orthorhombic ordered CdSe0.25Te0.75 (Amm2, #38) by PET-OMAD-S+D3(BJ) (machine-learned potential) => heat of formation -0.31 eV atom⁻¹